Calculated properties

r2SCAN+rVV10 predicts that TiO₂(101) [I4₁/amd]/rhombohedral Ba₃W₂O₉(011̄2) has a work per unit area to separate the interface into two free surfaces of 0.62 J/m2, a shortest film–substrate distance of 2.00 Å and an interfacial dipole of 1.08 eV.
r2SCAN+rVV10 with HSE06 band edges predicts that Fddd Sc2S3(001) on Ia-3 Gd2O3(110) (remark: 4f levels left out) has a valence band lineup (film measured from the substrate) of 1.50 eV and a conduction band lineup (film measured from the substrate) of -1.96 eV.
r2SCAN+rVV10 predicts that cubic TiC(100)/orthorhombic CaTiO₃(001) (remark: this method failed a lab check: work of separation) has a work per unit area to separate the interface into two free surfaces of 1.41 J/m2.
r2SCAN+rVV10 predicts that MgCu2-type YNi₂(110)/cubic ZnSe(110) has a shortest film–substrate distance of 2.33 Å and an interfacial dipole of -0.85 eV.
r2SCAN+rVV10 gives P63/mmc Hf(10-11) on P63/mmc Tl(0001) a work per unit area to separate the interface into two free surfaces of 2.20 J/m2, a shortest film–substrate distance of 3.00 Å and a work function of the film minus that of the substrate of 0.26 eV.
r2SCAN gives substitutional Ge on the Si site at the CoSi₂(001)/Si(001) interface with half an atomic plane of Co (areal density 1.69 × 10¹⁴ cm⁻²) (remark: the contact is strongly strained; an idealized interface; this method failed its lab check) an energy on the substitutional site in the interior of Si relative to the main interface site of 0.02 eV, a relative energy (Si site in the 7th atomic layer of Si vs. main interface site) of 0.01 eV, a relative energy (Si site in the 3rd Si atomic layer vs. main interface site) of 0.00 eV, an energy change on moving the impurity from the main interface site to a substitutional site in the second atomic layer of Si of 0.01 eV, a site energy w.r.t. the main interface site (substitutional, 1st Si atomic layer) of 0.02 eV and a dopant energy on the Si sublattice deep inside CoSi₂, relative to the primary interface site of 0.68 eV.
r2SCAN+rVV10 predicts that body-centered cubic W(100)/tetragonal Y₂Ge₂O₇(001) has a shortest film–substrate distance of 1.83 Å.
r2SCAN+rVV10 predicts that CuAu-type NbIr(110)/cubic CaTe(100) has a shortest film–substrate distance of 2.77 Å and an interfacial dipole of 1.61 eV.
r2SCAN+rVV10 with HSE06 band edges predicts that the monoclinic Ca₃V₂O₈(201)/tetragonal Cu₂CdSnS₄(103) heterojunction has a valence band lineup (film measured from the substrate) of -2.99 eV and a conduction band lineup (film measured from the substrate) of 0.94 eV.
r2SCAN+rVV10 gives body-centered cubic Na(100)/CuAu-I-type MnPt(001) a work per unit area to separate the interface into two free surfaces of 1.95 J/m2, a shortest film–substrate distance of 2.87 Å and a work function of the film minus that of the substrate of -2.49 eV.
r2SCAN with HSE06 band edges predicts that Al₂O₃ with a Ni₃Zr metal gate (remark: a learned potential made the glass; doubtful) has a Schottky barrier height for holes of 4.272 eV.
r2SCAN+rVV10 gives orthorhombic Sb₂S₃(100)/ReO3-type ScF₃(100) a work per unit area to separate the interface into two free surfaces of 0.30 J/m2, a shortest film–substrate distance of 2.41 Å and an interfacial dipole of -1.00 eV.
r2SCAN predicts that a Mg₂Cu contact on 4H-SiC(0001̄) has an interfacial energy of 1.27 J/m2.
r2SCAN with HSE06 band edges gives a NiAs contact on 6H-SiC(0001) (remark: this method failed its lab check) a Schottky barrier height for electrons of 0.92 eV and a Schottky barrier height for holes of 1.99 eV.
r2SCAN with HSE06 band edges gives VP on Ge(001) (remark: this method failed its lab check) a Schottky barrier height for electrons of 0.68 eV and a Schottky barrier height for holes of -0.02 eV.
a dielectric-dependent hybrid+SOC predicts that the PbSnO₃–BaZr₀.₅Ge₀.₅O₃ heterointerface, (001) orientation, at the in-plane lattice constant of PbSnO₃ has a valence band lineup (first layer measured from the second layer) of 0.737 eV, a theoretical E_g(first layer) of 3.003 eV and a theoretical E_g(second layer) of 5.950 eV.